r2SCAN+U gives rhombohedral Al7VO12 (R3) a rigidity modulus of 142 GPa and a Young's modulus E of 359 GPa.
r²SCAN predicts that tetragonal TiNbTc (I4mm) has a rigidity modulus of 88 GPa and a Young's modulus E of 228 GPa.
r²SCAN gives tetragonal Zn8Ge3SiO16 (P-4m2) a rigidity modulus of 76 GPa and a Young's modulus E of 203 GPa.
r2SCAN+U gives WSi2O6 (Pbcn) a rigidity modulus of 60 GPa and a Young's modulus E of 156 GPa.
r²SCAN predicts that monoclinic TaReO6 (P21) has a rigidity modulus of 58 GPa and a Young's modulus E of 115 GPa.
r²SCAN gives tetragonal Li5TlO4 (P42/nmc) a rigidity modulus of 48 GPa and a Young's modulus E of 122 GPa.
r²SCAN gives NbBC (Cmcm) a rigidity modulus of 204 GPa and a Young's modulus E of 496 GPa.
GGA-PBEsol predicts that Mg2RhSb3O10(OH)2 (P-1) has a rigidity modulus of 47 GPa and a Young's modulus E of 118 GPa.
r²SCAN predicts that triclinic Nb4O7 (P-1) has a rigidity modulus of 38 GPa and a Young's modulus E of 102 GPa.
r²SCAN gives BaB2O4 (Pbcn) a rigidity modulus of 31 GPa and a Young's modulus E of 79 GPa. Measurements on BaB2O4 (β, R3) find a shear modulus of 11 GPa and a Young's modulus of 30 GPa.
r²SCAN predicts that tetragonal Mo3Ge (P4/nmm) has a rigidity modulus of 127 GPa and a Young's modulus E of 322 GPa.
r²SCAN gives Pd2AlGe (P21) a rigidity modulus of 45 GPa and a Young's modulus E of 123 GPa.